Simulation summary

optB86b-vdW predicts that the (001) surface of Sc3SeS2 (space group Immm) (5.6 Å film) has a work function of 3.14 eV.

DFT (PBEsol) gives Vac_Fr^{0} (12-fold site) in Fr3IrF6 (francium iridium fluoride) (space group #225) (40-atom cell) a net spin moment of the cell of 1 μB and a largest spin moment on one atom of 0.153 μB.

r2SCAN+D3(BJ) predicts that Hf3S3Se2Te (space group #146) has a formation energy of -1.62 eV/atom.

DFT (PBEsol) predicts that Fe2PdPtTe8 (space group C2/m) has a mean distance from Pd to its 6 nearest neighbours of 2.688 Å and a mean distance from Pt to its 6 nearest neighbours of 2.682 Å.

HSE12s gives the (001) face of YRu4P2 (yttrium ruthenium phosphide) (space group #136) (5.6 Å film) a computed band gap of 0.00 eV.

HSE06 hybrid DFT predicts that the (100) surface of Mg3Y2Co2 (space group Cmmm) (7.4 Å film) has a computed band gap of 0.00 eV.

r2SCAN+SOC predicts that La2WN4 (lanthanum tungsten nitride) (space group #70) has an electron effective mass of 0.44 m_e.

DFT (PBEsol) gives a (10-10) slab of intermetallic Mg3Sc3Pd2Au (about 12 Å thick (on the ordered crystal's own axes)) a density of states within about 0.2 eV of the Fermi level of 0.877 states/eV per atom.

HSE06 hybrid DFT predicts that the (100) face of YMoO3 (yttrium molybdenum oxide) (space group #62) (11.8 Å film) (remark: not the ground state) has a surface energy of 1.45 J/m2.

DFT (PBEsol) gives the (11-20) face of Sc4GaAlN2 (scandium gallium aluminum nitride) (space group #187) (4.8 Å film) a surface energy of 1.71 J/m2.

r2SCAN meta-GGA predicts that In_Ni^{0} (next to 8 Ni and 4 V) in intermetallic VNi6In (space group #123) (32-atom cell) has a density of states within about 0.4 eV of the Fermi level of 0.772 states/eV per atom.

HSE06 hybrid DFT predicts that the (100) surface of Ca2Pd2Bi (space group C2/c) (4.9 Å film) has a computed band gap of 0.00 eV.

r2SCAN meta-GGA gives intermetallic Mn3Fe (space group #194) a volume of 10.3 Å³/atom.

HSE06 hybrid DFT gives Ti3Nb3Ta2C6 (titanium niobium tantalum carbide) (space group #6) a volume of 11.9 Å³/atom.

PET-OMAD-S (machine-learned potential) gives intermetallic PdPt4Ag3 (space group #38) a formation energy of -0.01 eV/atom.

LDA+U gives the (11-20) surface of BaMnWO6 (space group P312) (10.2 Å film) an electron affinity of 4.84 eV.

r2SCAN+D3(BJ)+SOC predicts that intermetallic Rh2PdZn3(101) surface (space group #123) (11.3 Å film) has a work function of 4.26 eV.

DFT (PBEsol) gives a neutral Nb vacancy (3-fold site) in TaNbC2 (space group P31m) (36-atom cell) a density of states within about 0.4 eV of the Fermi level of 0.396 states/eV per atom.

DFT (PBEsol) predicts that intermetallic RuNi2Cu (space group #187) has an elastic constant C13 of 152.0 GPa, an elastic constant C33 of 377.9 GPa, an elastic constant C44 of 76.86 GPa, a Poisson's ratio (Hill average) of 0.324, a longitudinal speed of sound in a polycrystal of 5.915 km/s and a transverse speed of sound in a polycrystal of 3.019 km/s.

PET-OMAD-S (machine-learned potential) gives Vac_Te^{0} (site 3 of 3) in Hg4ZnSe2Te3 (space group #8) (30-atom cell, from the pure elements) a formation energy of 1.42 eV.

DFT-LDA gives CdGaNO (space group #29) a hole mass (harmonic mean over directions) of 0.976 m_e.

r2SCAN meta-GGA predicts that Vac_P^{0} (site 3 of 4) in Al5P4Sb (space group #8) (50-atom cell) has a largest spin moment on one atom of 0.126 μB.

r2SCAN meta-GGA predicts that Sc_Sn in pyrochlore La2Sn2O7 (1 in 8) has a substitution energy of -2.41 eV.

r2SCAN meta-GGA gives Co_V^{0} in intermetallic TiVFeCo (space group #216) (32-atom cell) (remark: doubtful) a density of states within about 0.4 eV of the Fermi level of 0.749 states/eV per atom, a spin polarisation near the Fermi level of 32.74 %, a net spin moment of the cell of 17.81 μB and a largest spin moment on one atom of 2.107 μB.